Calculations on a CHfNNb(112̄0) slab (space group P3m1, #156) (6.2 Å film) with r2SCAN+SOC (remark: doubtful: it includes the strain energy of another functional's geometry) yield a surface energy of 3.0 J/m². With r²SCAN, we obtain for a chalcopyrite BeGeN₂(110) slab (8.9 Å film) a surface energy of 2.3 J/m². Calculations on the (110) surface of RbSnCl2I (space group P-1) (18.4 Å film) with r2SCAN+SOC (remark: doubtful: it includes the strain energy of another functional's geometry) yield a surface energy of 0.1 J/m². With r2SCAN+D3(BJ), we obtain for the (001) surface of BaIrAs2 (space group Cmcm) (9.0 Å film) a surface energy of 0.9 J/m². Calculations on a B₂Ga₃NP₄(112̄0) slab (space group R3m, #160) (3.4 Å film) with r2SCAN+SOC (remark: doubtful: it includes the strain energy of another functional's geometry) yield a surface energy of 0.6 J/m². With HSEsol+SOC, we obtain for an AsAuO₄(100) slab (space group I4̄, #82) (12.1 Å film) (remark: doubtful: it includes the strain energy of another functional's geometry) a surface energy of 0.4 J/m². Calculations on a MgSe₃TeZn₃(112̄0) slab (space group R3m, #160) (6.2 Å film) with r2SCAN+D3(BJ)-ATM+SOC (remark: doubtful: it includes the strain energy of another functional's geometry) yield a surface energy of 0.5 J/m². Calculations on a (110)-oriented surface of Mn-Fe-Sn compound Mn₂FeSn (space group F4̄3m, #216) (4.2 Å film) with r²SCAN yield a surface energy of 1.0 J/m². With r²SCAN, we obtain for a (100)-oriented surface of SrMnGe (strontium manganese germanide) (space group P4/nmm, #129) (7.9 Å film) (remark: doubtful: it includes the strain energy of another functional's geometry) a surface energy of 1.0 J/m². With BEEF-vdW, we obtain for a (0001)-oriented surface of Fe-Co compound Fe₆Co (space group R3̄m, #166) (11.3 Å film) (remark: doubtful: it includes the strain energy of another functional's geometry) a surface energy of 2.8 J/m². With MS0, we obtain for the (100) surface of Fr2SnI4 (space group I4/mmm) (12.3 Å film) (remark: doubtful: it includes the strain energy of another functional's geometry) a surface energy of 0.1 J/m². Calculations on an Al₂As₅B₂Ga(112̄0) slab (space group R3m, #160) (5.6 Å film) with r2SCAN+D4 yield a surface energy of 0.8 J/m². With PBEsol, we obtain for a (001)-oriented surface of SrOsO₃ (strontium osmium oxide) (space group C2/m, #12) (4.1 Å film) a surface energy of 0.9 J/m². Calculations on a MgS₃SeZn₃(112̄0) slab (space group P3m1, #156) (5.8 Å film) with HSE06 yield a surface energy of 0.5 J/m². With mBEEF, we obtain for a (110)-oriented surface of Sc-Ag-Zn compound Sc₄AgZn (space group P4/mmm, #123) (9.2 Å film) (remark: doubtful: it includes the strain energy of another functional's geometry) a surface energy of 1.1 J/m². Calculations on a (110)-oriented surface of Mn-Co-Pt-Ni compound MnCoPt₂Ni₂ (space group P2/m, #10) (13.7 Å film) with r²SCAN yield a surface energy of 2.1 J/m². Calculations on a (010)-oriented surface of Ba₂GaSnAs (barium gallium tin arsenide) (space group P2₁/m, #11) (4.6 Å film) with HSE12 (remark: doubtful: it includes the strain energy of another functional's geometry) yield a surface energy of 0.6 J/m². Calculations on a (110)-oriented surface of Ti-Ta-Co compound Ti₅TaCo₄ (space group P4/mmm, #123) (6.3 Å film) with MACE-MPA-0 (machine-learned potential) yield a surface energy of 1.9 J/m². Calculations on a potassium hexafluoroantimonate(001) slab (space group Fm3̄m, #225) (4.5 Å film) with MACE-MPA-0 (machine-learned potential) yield a surface energy of 0.2 J/m². With r2SCAN+D3(BJ)-ATM, we obtain for a (001)-oriented surface of MgGaAs (magnesium gallium arsenide) (space group C2, #5) (15.0 Å film) (remark: doubtful: the cells may differ in a second way, such as a distortion that only some of them made, so their differences needn't come from the stated change) a surface energy of 0.5 J/m². With HISS+SOC, we obtain for a (110)-oriented surface of Au-Cu compound AuCu₂ (space group I4/mmm, #139) (8.6 Å film) (remark: doubtful: it includes the strain energy of another functional's geometry) a surface energy of 1.1 J/m². With PBEsol, we obtain for a (001)-oriented surface of Nb-Pd compound Nb₈Pd (space group Fmmm, #69) (20.6 Å film) a surface energy of 2.7 J/m². Calculations on a (112̄0)-oriented surface of Mg-La-Ni-Ga compound MgLaNi₂Ga₂ (space group P3̄m1, #164) (6.3 Å film) with r²SCAN yield a surface energy of 1.3 J/m². With HSEsol, we obtain for a (100)-oriented surface of V-Al compound V₅Al₃ (space group I4̄m2, #119) (3.7 Å film) (remark: doubtful: it includes the strain energy of another functional's geometry) a surface energy of 2.5 J/m². Calculations on the (11-20) surface of TlCdSbBr6 (space group P312) (10.7 Å film) with PBEsol yield a surface energy of 0.1 J/m². Calculations on a (100)-oriented surface of UCu₂Ge₂ (uranium copper germanide) (space group I4/mmm, #139) (7.9 Å film) with PBEsol yield a surface energy of 1.8 J/m². With mBEEF, we obtain for a HfIn₂O₇Si(010) slab (space group Cm, #8) (4.4 Å film) (remark: doubtful: it includes the strain energy of another functional's geometry) a surface energy of 1.2 J/m². With SevenNet-0 (machine-learned potential), we obtain for a CMo₂N₂Ta(112̄0) slab (space group P6̄m2, #187) (7.2 Å film) a surface energy of 2.0 J/m². With HSE06, we obtain for an AsNb₃P₂(010) slab (space group Fdd2, #43) (14.3 Å film) (remark: doubtful: it includes the strain energy of another functional's geometry) a surface energy of 2.2 J/m². Calculations on the (11-20) surface of Co3PdNi (space group R3m) (5.1 Å film) with EAM (force field) yield a surface energy of 2.0 J/m². Calculations on a (100)-oriented surface of Ca-Pt-Ga compound CaPt₂Ga₂ (space group P4/nmm, #129) (6.1 Å film) with PET-MAD-S 1.6 (machine-learned potential) yield a surface energy of 1.1 J/m². With LDA, we obtain for a (100)-oriented surface of Y-Rh-Au compound YRhAu₂ (space group I4̄m2, #119) (12.5 Å film) (remark: doubtful: it includes the strain energy of another functional's geometry) a surface energy of 1.7 J/m².